Calculated properties

Crystal  Space group  System  Functional  Remark  Calculated band gap [eV]
CuPdSn2S6  Cm  -  rev-vdW-DF2  -  0.0
carbon disulfide (CS2)  P42/mnm  under biaxial strain of +2.25% in the (001) plane, other dimensions fixed  DD-RSH-CAM  -  6.1
Na2AgTl3S6  C2/m  under biaxial strain of +2.25% in the (001) plane, other dimensions fixed  sX-LDA  -  0.7
Cu2CoSn  R3m  at p = 2.5 GPa  EV93  -  0.0
Bi3O  P63/mcm  -  DFT-LDA  -  0.0
Cs2CoH4  I4/mmm  -  HSE06 hybrid DFT  -  2.8
SrAg3Ga2  P6/mmm  -  HSE06 hybrid DFT  -  0.0
Sr3Mg2P4  C2/m  -  r2SCAN0  doubtful  1.4